Computed values

crystal  space group  functional  calculated E_gap [eV]
InNbO4  P2/c  LAK  3.93